First-principles data

We ran DFT (r2SCAN) on LaCr2Si2C (P4/mmm) (+0.5% uniaxial strain along [001]) and found that its mean density of states in a window of roughly ±0.2 eV centred on EF is 0.569 states/eV per atom, its energy difference ΔE with respect to the unstrained lattice is 0.295 meV atom⁻¹ and its applied uniaxial stress (σ > 0 for tension) is 1.239 GPa.
We ran DFT-PBEsol on Au4AgSn3 (Pmm2) (-1% axial strain in the [001] direction) and found that its mean density of states in a window of roughly ±0.2 eV centred on EF is 0.384 states/eV per atom.